Simulation summary

compound & space group & method & atomic volume [Å³/atom] \\
\hline
Rb5NpO6 & C2/m, #12 & r2SCAN & 20.5 \\
Cs2LiPuF6 & Fm-3m, #225 & r2SCAN & 17.7 \\